| crystal | space group | system | functional | remark | result |
|---|---|---|---|---|---|
| interstitial H in amorphous In-Ga-Zn oxide (In:Ga:Zn = 10:1:1) | - | 177-atom sample no. 7 | DD-PBE0 + transition-state theory with r2SCAN prefactors | a learned potential made the glass; the activation energy is too high, to judge by measurements | log10 of the defect diffusivity in cm²/s, charge +1, 100 °C -18.4; log10 of the defect diffusivity in cm²/s, charge +1, 200 °C -14.5; log10 of the defect diffusivity in cm²/s, charge +1, 300 °C -12.1; log10 of the defect diffusivity in cm²/s, charge +1, 400 °C -10.4 |
| cobalt | Fm-3m | free-standing (111) slab, 0.4 nm thick,, 2-atomic-layer-thick film | PBEsol | this method missed its lab check on elements' work functions | work function Φ 5.16 eV |
| two-atom system of uncharged Cu and Zr in free space | - | lowest state found, referenced to the free atoms | scalar-relativistic ωB97M-V | not checked against measurements | E_int at R = 0.6 Å 1021.5 eV; E_int at R = 0.7 Å 552.7 eV; E_int at R = 0.8 Å 313.3 eV; E_int at R = 0.9 Å 186.5 eV; E_int at R = 1 Å 114.8 eV; E_int at R = 1.1 Å 71.72 eV |
| reaction Ru(dmbd)(CO)3* → Ru(CH3C(CH)C(CH2)CH3)(CO)3* + H* on Ru(0001) precovered with 7.5 NH per nm² | - | 1.59 nm² cell, dmbd: 2,3-dimethylbutadiene | harmonic transition-state theory on RPBE//rev-vdW-DF2 | may be too fast, as any rise to the separated fragments isn't counted; the reactant is unbound in this method, so this means little | log10 of the rate constant of the forward reaction in s⁻¹ at 200 °C 6.4; log10 of the rate constant of the forward reaction in s⁻¹ at 300 °C 7.7; log10 of the rate constant of the forward reaction in s⁻¹ at 400 °C 8.7 |
| gas-phase dissociative ionization e⁻ + AlH2(OtBu) → AlH(OtBu)⁺ (rearranged) + H + 2 e⁻ | - | - | r2SCAN-D4//ωB97X-D3(BJ) | not checked against measurements | reaction threshold energy from thermochemistry at 0 K 10.06 eV |
| (Mg, Zr)-codoped w-GaN with Mg on 4.17% and Zr on 4.17% of cation sites | - | cell and ions relaxed to zero stress, one Ga44Mg2Zr2N48 SQS cell, single ferroelectric domain | r2SCAN+rVV10 | - | e33 (clamped-ion) -0.87 C m⁻²; piezoelectric tensor component e33, internal-displacement contribution 1.84 C m⁻²; C33 at fixed internal atomic coordinates 441 GPa |
| a-Ga2O3 | - | O atom (bonded to 3 Ga; 2.53 Å from the defect) at interstitial H (charge +1; as a hydroxyl; nearest metals Ga at 2.3 Å, Ga at 2.3 Å, Ga at 2.8 Å, Ga at 2.8 Å and Ga at 3.2 Å) | r2SCAN | such values missed their lab check; a learned potential made the glass | ¹⁷O QCC (C_Q) 6.68 MHz; electric-field-gradient (EFG) asymmetry η 0.23 |
| H-covered Si(001)-2×1 | - | reaction SiHCl3(g) + H* → SiHCl2* + HCl(g) (exchange with a surface group; the two bonds swap partners) at a surface Si atom, 2.36 nm² cell | HSE06-D3(BJ)//r2SCAN+rVV10 | not checked against measurements | adsorption energy before reaction, E(adsorbed) − E(separated) -0.46 eV; E(separated products) − E(separated reactants) 0.33 eV; reaction energy ΔE, separated reactants → adsorbed products (before desorption) 0.15 eV; desorption energy E_des (gaseous product) 0.18 eV |
| TiN(100) clean surface | - | reaction MoCl5 → MoCl4* + Cl* (dissociative adsorption), 1.16 nm² surface cell | transition-state theory on r2SCAN+rVV10 | this method missed its lab check on barriers; its electronic state is in doubt | log k (base 10, s⁻¹) referenced to the adsorbed state, T = 100 °C 0.1; log k (base 10, s⁻¹) referenced to the adsorbed state, T = 200 °C 2.8; log k (base 10, s⁻¹) referenced to the adsorbed state, T = 300 °C 4.6; log k (base 10, s⁻¹) referenced to the adsorbed state, T = 400 °C 5.8 |
| gas-phase reaction YCp3(SMe2) → YCp3 + Me2S | - | - | ωB97M-V//PBE0-D3(BJ) | not checked against measurements | ΔH_diss(298 K) of the bond 65.8 kJ mol⁻¹; Gibbs free energy of reaction at 298 K and 1 bar 18 kJ mol⁻¹; Gibbs free energy of reaction at 500 K and 1 bar -15 kJ mol⁻¹; Gibbs free energy of reaction at 700 K and 1 bar -47 kJ mol⁻¹ |
| zirconium disilicide | Cmcm | H substituting for Si in an off-center position, Si 4c site with nearest-neighbor Si at 2.39 Å | RPBE + defect scattering theory | not checked against measurements; may not be converged with the cell's size; another form has nearly the same energy | direction-averaged residual resistivity per atomic percent in the dilute limit 21.2 μΩ cm per at.% |
| two-atom system of uncharged P and Cu in free space | - | lowest state found, referenced to the free atoms | scalar-relativistic MP2 | not checked against measurements | E_int at R = 1.8 Å -1.395 eV; E_int at R = 2 Å -2.046 eV |
| an interstitial H2 molecule in amorphous In-Zn oxide (In:Zn = 1:2) | - | Fermi level at the conduction band minimum, against H2 gas | HSE06 | a learned potential made the glass; not checked against measurements | standard deviation of the formation energy of intact H2 over void-adjacent sites in charge state 0 0.15 eV |
| layered hexagonal AlN alloyed with Gd (33.3% of the cation sublattice), flat layers imposed | - | in-plane lattice fixed to that of wurtzite (0001) at +2% biaxial strain, one Al32Gd16N48 special quasirandom structure | r2SCAN+rVV10 | not checked against measurements | unit-cell edge length a 3.417 Å; c-axis lattice parameter 4.893 Å |
| amorphous InGaZnO4 of low density (5.24 g/cm³) | - | O atom (bonded to 2 In, 1 Ga and 1 Zn at 1.98 to 2.13 Å), defect-free, quenched sample 2 | r2SCAN with semicore states | such values missed their lab check; a learned potential made the glass | ¹⁷O QCC (C_Q) -2.35 MHz |
| the gas-phase reaction cyclo[C(C(CH2)(CH3))CHCHC(CH3)CHCH] → cyclo[C(C(CH2)(CH3))CHCHC(CH2)CHCH] + H | - | - | a collision-limit estimate on CCSD(T)//PBE0-D3(BJ) with Lindemann falloff | not checked against measurements | log k upper limit (base 10, k in s⁻¹) at 300 °C and 100 Pa N2 -17.7 |
| the reaction MoO(PhEt)* → MoO* + PhEt* on Mo(111) | - | PhEt: ethylbenzene | harmonic transition-state theory on optB88-vdW//rev-vdW-DF2 | the same calculation in rev-vdW-DF2 missed its lab check on barriers | log10 of the rate constant of the forward reaction in s⁻¹ at 200 °C 5.8; log10 of the rate constant of the forward reaction in s⁻¹ at 300 °C 7.1; log10 of the rate constant of the forward reaction in s⁻¹ at 400 °C 8.0; log10 of the backward rate constant in site⁻¹ s⁻¹ at 300 °C and unit coverages 8.8 |
| cleavage of the Si–H bond in the Si(GeH3)2(OH)–H cluster model of SiGe by OH⁻ in aqueous solution | - | extra explicit waters: 3, etchant: 1 M, mechanism: associative | PBE0-D3(BJ)/SMD//B3LYP-D4 | this method missed its lab check; the change with temperature is unreliable | log₁₀(k_TST/s⁻¹) per bond (80 °C, [etchant] = 1 M) 3.3 |
| Hf substituting for one Si atom at a depth of 3.2 Å in Si-terminated Mo3Si(110) | - | - | r2SCAN+rVV10 on rescaled rev-vdW-DF2 geometries | the same calculation in rev-vdW-DF2 missed its lab check on pure metals | Hf_Si defect formation energy with chemical potentials from solid Hf and solid Si 1.94 eV |
| an O vacancy near the interface of amorphous HfO2 on amorphous SiO2 | - | 5.4 Å into the amorphous SiO2 from interface 1, total charge 0, reaction: Si-Si + H2 → Si-H + H-Si | r2SCAN | one path at one site in one model; not checked against measurements | activation barrier in the forward direction 3.29 eV |
| the gas-phase ion-pair formation e⁻ + InFCl → InF⁺ + Cl⁻ + e⁻ | - | - | PBE0-D3(BJ)//ωB97X-D3(BJ) | not checked against measurements | reaction threshold energy from thermochemistry at 0 K 8.19 eV |
| quartz (silica) | P3221 | vacancy-S pair (v_O–S_O), total spin moment of 1 μB in the +1 charge state and 0 μB in the 0 charge state, with a metastable structure in the +1 charge state | DD-r2SCAN | one charge is never the lowest (negative U) | generalized coordinate change ΔQ, charge states +1/0 1.93 amu^½ Å; largest atom displacement on changing charge state, +1/0 0.13 Å |
| rutile-phase TiO2 with 1 substitutional Sn on the Ti sublattice per 8-formula-unit supercell | - | C2/m film in (110) orientation, epitaxial strain η = 0%, ideal rutile axes labeled so that a ≤ b | LDA | the same calculation in PBEsol on the r2SCAN+rVV10 structure missed its lab check | ε∞ along a 6.88; clamped-ion permittivity along the b axis 6.88; clamped-ion dielectric constant in the c direction 8.11 |
| adsorbate-free Rh(111) | - | surface Rh atom (bonded to 9 Rh, and to Si of the adsorbate; level with the adsorbate-free surface's top heavy atom; one of 2 alike) beside reacted SiBr4 (split into BrSi (on Rh) and 3 × Br (on Rh)), surface concentration Γ = 1.01 nm⁻² | RPBE ΔSCF on r2SCAN+rVV10 geometries | its lab check passed, but had no case like this; other products may be lower | binding energy of the Rh 3d5/2 photoemission line (zero at the Fermi level, calibrated using one measured line) 306.95 eV; ΔBE(Rh 3d5/2) vs. the substrate peak -0.27 eV |